DFT results

When the recoil ejection of HfCl3 from the surface of initially bare amorphous HfO2 surface with O replaced by 2 Cl (5.0 per nm²) (single trajectory, 2.429 eV kick to the whole HfCl3 group along the outward normal (1 Hf-O and 2 Hf-Cl surface bonds, Hf 1.94 Å below the topmost atom), 1.19 nm² cell at 0 K, fragment taken as the kicked atoms with the ligands they carried, less any lost on the way) is calculated with r2SCAN molecular dynamics (remark: may be off, as the trajectory didn't conserve energy well; a learned potential made the glass), the KE_⊥ of the departing fragment at 41.04 fs is 1.85 eV, the KE_⊥ of the departing fragment at 92.04 fs is 1.24 eV, the KE_⊥ of the departing fragment at 152.04 fs is 0.80 eV, the KE_⊥ of the departing fragment at 239.04 fs is 0.36 eV, the KE_⊥ of the departing fragment at 356.03 fs is 0.30 eV and the KE_⊥ of the departing fragment at 500.03 fs is 0.09 eV.
We ran r2SCAN molecular dynamics on the recoil ejection of AlCl2 from the surface of initially bare Al(100), then modified (added Cl: 18.9 per nm²) (kick along the outward normal to the group AlCl2 as a whole, which has 2 Al-Cl bonds to the surface and whose Al lies 1.30 Å below the highest atom, 1.27 nm² cell at 0 K, one trajectory after a recoil of 2.353 eV, the departing fragment being the kicked atoms with any ligands that hung on them, less any that have broken away) (remark: may be off, as the trajectory didn't conserve energy well) and found that its KE_⊥ of the departing fragment at 845.45 fs is 0.08 eV and its KE_⊥ of the departing fragment at 977.91 fs is 0.05 eV.